* GaAs (gallium arsenide) [F-43m, #216], Ni_i at the 90° As-core Shockley partial, Burgers vector 1/6⟨112⟩, line along ⟨110⟩, glide plane (111), core structure: glide set, with the double-period reconstruction, one defect per 16.0 Å of line: r2SCAN meta-GGA (remark: this method missed its lab check in Si) dislocation binding energy of the defect with charge 0, positive if attractive 0.82 eV
* SiC [P6_3mc, #186], boron on the silicon sublattice at the Si core of a basal 30° Shockley partial, 4H polytype, Burgers vector 1/3⟨1-100⟩, line along ⟨11-20⟩, glide plane (0001), core structure: glide set, with its core atoms paired along the line, one defect per 12.3 Å of line: HSE06 on r²SCAN geometries (remark: the same calculation in r2SCAN missed its lab check in Si) segregation energy from the bulk (charge state -1) to the dislocation core (charge state +1), Fermi level at mid-gap, sign chosen so that positive means attraction 1.23 eV, dislocation binding energy of the defect with charge 0, positive if attractive 2.39 eV, dislocation binding energy of the defect with charge -1, positive if attractive 0.72 eV
* Si [Fd-3m, #227], tin on the silicon site at the undissociated 60° dislocation, Burgers vector 1/2⟨110⟩, line along ⟨110⟩, glide plane (111), core structure: glide set, with a 5/7 ring and its core atoms paired along the line, one defect per 15.4 Å of line: dielectric-dependent r²SCAN hybrid on r²SCAN geometries (remark: the same calculation in r2SCAN missed its lab check) dislocation binding energy of the defect with charge 0, positive if attractive 0.82 eV